Simulation summary

crystal, space group, system, functional, remark, result
monoclinic HfO2, P21/c, pair made of indium at the hafnium position and magnesium at the hafnium position, HSE06 hybrid DFT, -, net spin moment at charge -1 0 μ_B; net spin moment at charge -3 0 μ_B
alpha-quartz SiO2, -, pair made of germanium at the silicon position and magnesium at the silicon position, HSE06 hybrid DFT, -, net spin moment at charge 0 0 μ_B
alpha-Al2O3, R-3c, Ca on Al's site next to Cl on O's site, HSE06 hybrid DFT, -, net spin moment at charge +2 2 μ_B; net spin moment at charge +1 1 μ_B; net spin moment at charge 0 0 μ_B
4H-SiC, -, pair made of phosphorus at the carbon position and interstitial carbon, HSE06 hybrid DFT, P_C–C_i(0) is lower with its parts further apart, net spin moment at charge 0 1 μ_B
monoclinic ZrO2, P21/c, pair made of tantalum at the zirconium position and interstitial oxygen, HSE06 hybrid DFT, Ta_Zr–O_i(+1) is lower with its parts further apart, net spin moment at charge +1 0 μ_B
diamond cubic Si, Fd-3m, pair made of substitutional platinum and a hydrogen interstitial defect, HSE06 hybrid DFT, -, net spin moment at charge +1 0 μ_B; net spin moment at charge 0 1 μ_B
ordered Hf0.5Zr0.5O2, Pc, "pair made of gallium at the hafnium position and tantalum at the hafnium position, atomically ordered alloy", HSE06 hybrid DFT, some electrons of Ga_Hf–Ta_Hf(-4) may be the host's own; the host may rearrange around Ga_Hf–Ta_Hf(-4), net spin moment at charge -4 0 μ_B
wurtzite GaN, -, pair made of zinc at the gallium position and a fluorine interstitial defect, HSE06 hybrid DFT, Zn_Ga–F_i(+1) can rearrange into a lower defect; Zn_Ga–F_i can rearrange into a lower defect, net spin moment at charge +1 1 μ_B